hafnium oxide Hf3O (R-3c) | the Boltzmann equation for a metal (r²SCAN, scaled by Ziman's formula, with PBEsol's spin-orbit correction) | ρph(77 K) from Ziman's formula (r2SCAN, with any SOC correction) 8.80 μΩ·cm